Q: What does PBE0 give for a neutral Mn vacancy in rutile MnF2 (P42/mnm) (24-atom cell) (remark: doubtful)?
A: The calculated largest eigenvalue gap in the neighborhood of the Fermi level is 1.375 eV.
Experiment gives undoped MnF2 (rutile, P42/mnm) a band gap of 9.0 eV.